Simulation summary

Compound & Space group & System & Theory & Result \\
\hline
SrMg2Sn4 & P-1 & neutral Mg vacancy, 28-atom cell & GGA-PBEsol & DOS near E_F (about ±0.4 eV) 0.389 states/eV per atom \\
Hf2Zr3TiFeSe2 & Cm & - & PET-OMat-S (machine-learned potential) & isotropic aggregate V_S 2.566 km s⁻¹; θ_D from elastic constants 320.7 K \\
HfZrSn & P-62m & (10-10) surface, 20.0 Å film & HSE & work function φ 3.8 eV \\
Mo2V2S7Se & P1 & - & rVV10 & DOS near E_F (about ±0.4 eV) 0.590 states/eV per atom \\